DFT results

crystal; symmetry; system; theory; remark; ΔE_f [eV atom⁻¹]
CdInAlS₄; -; two-dimensional (2D) nanosheet; MACE-MPA-0 (machine-learned potential); doubtful: it includes the strain energy of another functional's geometry; -0.70
LiInAu₂B₄C₄; P3̄m1; 2 + 2 superlattice; rVV10; -; 0.19
ordered Ta₀.₅Nb₀.₅N; Pmm2; -; MACE-MPA-0 (machine-learned potential); -; -1.09
La₂Pt₄AlGeSi₂; P4mm; 1 + 1 superlattice; optB88-vdW; doubtful: it includes the strain energy of another functional's geometry; -1.03
WB₄; Immm; -; PET-MAD-S 1.6 (machine-learned potential); -; -0.19
ordered Cd₀.₂₅Zn₀.₇₅Se₀.₅Te₀.₅; P3m1; -; optB86b-vdW; -; -0.46
ordered AgAl₀.₅Ga₀.₅Te₂; P3m1; 2 + 2 superlattice; PET-MAD-S 1.6 (machine-learned potential); -; -0.29
ordered YTa₀.₅Nb₀.₅O₄; P4̄m2; 2 + 2 superlattice; SevenNet-0 (machine-learned potential); -; -3.13
HgZnSiS₄; I4̄; -; PBEsol; -; -0.57
Pt2NiPdGe4; Pm; 1 + 1 superlattice; LDA; -; -0.48
ordered TaTiSi₁.₅Ge₀.₅; Pmmm; 1 + 1 superlattice; PET-MAD-S 1.6 (machine-learned potential); -; -0.35
Ti₂AgLi; P4mm; -; MACE-MPA-0 (machine-learned potential); -; -0.04
V2CAs; P63/mmc; -; r2SCAN; -; -0.65
ordered Cs₀.₅K₀.₅AlF₄; P4̄m2; 2 + 2 superlattice; PBEsol; -; -3.22
Cd2Sn2SSe2Te; Pmm2; 4 + 4 superlattice; LDA; -; -0.38
ScVSi₂; Pmn2₁; -; WC; -; -0.66
VGeO₄; P4̄2₁m; 2 + 2 superlattice; r2SCAN; doubtful: it includes the strain energy of another functional's geometry; -2.24
ordered Ba₀.₅Sr₀.₅ZrO₃; P4/mmm; 1 + 1 superlattice; LAK; doubtful: it includes the strain energy of another functional's geometry; -3.63
In₂GaAsPSb; Pc; 2 + 2 superlattice; PET-OMat-S (machine-learned potential); -; -0.15
BaSrTiSnO₆; P4/mmm; 2 + 2 superlattice; LDA; -; -3.08
PdFePtNi; Pmmm; -; PBEsol; doubtful: it includes the strain energy of another functional's geometry; -0.12
FeNiB₂; Amm2; -; PBEsol; -; -0.40
CuPt-ordered In₀.₅Ga₀.₅Sb; R3m; -; PET-OMat-S (machine-learned potential); -; -0.11
LaScO₃; P6₃/mmc; -; LDA; doubtful: it includes the strain energy of another functional's geometry; -3.82